Computed values

Task: estimate the HSE06 on r2SCAN geometries result for Cr replacing Si at an edge-type threading dislocation with an a-type Burgers vector in SiC in P6_3mc (4H crystal, dislocation running along [0001], b = 1/3⟨11-20⟩, plane of glide (1-100), energetically preferred core of those found, line coverage of one defect per 10.1 Å) (remark: the same calculation in r2SCAN missed its lab check in Si; may not be converged with the cell's size; a better reconstructed core would probably bind less).
Answer: defect–dislocation binding energy at E_F = E_V + 0.97 eV, positive for attraction 2.21 eV and defect–dislocation binding energy at E_F = E_V + 1.89 eV, positive for attraction 2.84 eV

Q: What does r²SCAN give for O interstitial at the As core of the vacancy-type Frank partial in GaAs in F-43m ((111) stacking fault bounded by a 1/3⟨111⟩ partial running along ⟨110⟩, minimum-energy core found, linear defect density 1 per 16.0 Å) (remark: this method missed its lab check in Si)?
A: The E_b to the dislocation (q = 0, E_b > 0 attractive) is 1.29 eV and the E_b to the dislocation (q = -2, E_b > 0 attractive) is 1.55 eV.

Task: estimate the r²SCAN result for Be on Si's site at the Lomer edge dislocation in Si in Fd-3m (Burgers vector 1/2⟨110⟩, line along ⟨110⟩, glide plane (001), core structure: 5/7 ring, one defect per 15.4 Å of line) (remark: this method missed its lab check; the crystal between the cell's cores is strongly sheared).
Answer: defect–dislocation binding energy at E_F = E_V + 0.21 eV, positive for attraction 0.70 eV and defect–dislocation binding energy at E_F = E_V + 0.54 eV, positive for attraction 0.62 eV

Q: What does dielectric-dependent r2SCAN hybrid on r2SCAN geometries give for substitutional Si on the P site at the P core of a Lomer dislocation in InP in F-43m (Burgers vector 1/2⟨110⟩, line along ⟨110⟩, glide plane (001), core structure: 5/7 ring, one defect per 16.7 Å of line) (remark: the same calculation in r2SCAN missed its lab check in Si; includes the potential of a charged line, which depends on the cell; the crystal between the cell's cores is strongly sheared)?
A: The E_b to the dislocation (q = -1, E_b > 0 attractive) is 0.90 eV.

Task: estimate the r²SCAN result for Ni on Ga's site at the perfect screw dislocation in GaP in F-43m (Burgers vector 1/2⟨110⟩, line along ⟨110⟩, core structure: glide set, reconstructed with a double period, one defect per 15.4 Å of line) (remark: this method missed its lab check in Si).
Answer: defect–dislocation binding energy at E_F = E_V + 0.16 eV, positive for attraction 0.86 eV and defect–dislocation binding energy at E_F = E_V + 1.38 eV, positive for attraction 0.78 eV

Task: estimate the r²SCAN result for aluminum on the germanium site at the undissociated screw dislocation in Ge in Fd-3m (Burgers vector 1/2⟨110⟩, line along ⟨110⟩, core structure: glide set, reconstructed with a double period, one defect per 16.1 Å of line) (remark: this method missed its lab check in Si; the clean dislocation would itself be charged).
Answer: E_b to the dislocation (q = -1, E_b > 0 attractive) 0.21 eV

Q: What does GGA-PBEsol give for substitutional Au (Ta site) at the 1/2⟨111⟩ dislocation of edge character in Ta in Im-3m (slip vector 1/2⟨111⟩ on (110), line sense along ⟨112⟩, one defect per 8.0 Å of dislocation length) (remark: the same calculation in r2SCAN missed its lab check)?
A: The dislocation binding energy E_b (E_b > 0 means attraction) is 0.13 eV.

Task: estimate the HSE06 on r2SCAN geometries result for Fe_Ga at the Ga core of the 90° Shockley partial dislocation in GaSb in F-43m (Burgers vector 1/6⟨112⟩, line along ⟨110⟩, glide plane (111), core structure: glide set, with the double-period reconstruction, one defect per 17.3 Å of line) (remark: the same calculation in r2SCAN missed its lab check in Si; one charge is missing in this method; includes the potential of a charged line, which depends on the cell; an electronic state is unsure).
Answer: defect–dislocation binding energy at E_F = E_V + 0.1 eV, positive for attraction 0.30 eV and defect–dislocation binding energy at E_F = E_V + 0.68 eV, positive for attraction 0.10 eV

Q: What does dielectric-dependent r2SCAN hybrid on r2SCAN geometries give for H interstitial at a perfect basal screw dislocation in GaN in P6_3mc (Burgers vector 1/3⟨11-20⟩, line along ⟨11-20⟩, core structure: shuffle set, in the middle of a six-membered ring, one defect per 12.7 Å of line) (remark: the same calculation in r2SCAN missed its lab check in Si)?
A: The E_b to the dislocation (q = +1, E_b > 0 attractive) is 1.69 eV.

Task: estimate the dielectric-dependent r2SCAN hybrid on r2SCAN geometries result for Si_As at the As core of the 30° Shockley partial dislocation in AlAs in F-43m (Burgers vector 1/6⟨112⟩, line along ⟨110⟩, glide plane (111), core structure: glide set, with its core atoms paired along the line, one defect per 16.1 Å of line) (remark: the same calculation in r2SCAN missed its lab check in Si; includes the potential of a charged line, which depends on the cell).
Answer: E_b to the dislocation (q = -1, E_b > 0 attractive) 0.94 eV

Task: estimate the r²SCAN result for substitutional Ge on the C site at the 90° Shockley partial dislocation in C in Fd-3m (Burgers vector 1/6⟨112⟩, line along ⟨110⟩, glide plane (111), core structure: glide set, with the double-period reconstruction, one defect per 10.1 Å of line) (remark: this method missed its lab check in Si).
Answer: defect–dislocation binding energy at E_F = E_V + 0.01 eV, positive for attraction 3.18 eV and defect–dislocation binding energy at E_F = E_V + 3.88 eV, positive for attraction 3.50 eV

Task: estimate the r²SCAN result for Ti on Al's site at the threading edge (a-type) dislocation in AlN in P63mc (Burgers vector 1/3⟨11-20⟩, line along [0001], glide plane (1-100), core structure: 4 ring, one defect per 10.0 Å of line) (remark: this method missed its lab check in Si; the clean core has a lower form, which was corrected for).
Answer: binding energy to the dislocation (positive = attractive) for a mid-gap Fermi level, charge state 0 at the core and +1 in the bulk 1.24 eV, E_b to the dislocation (q = +1, E_b > 0 attractive) 1.04 eV and E_b to the dislocation (q = 0, E_b > 0 attractive) 2.02 eV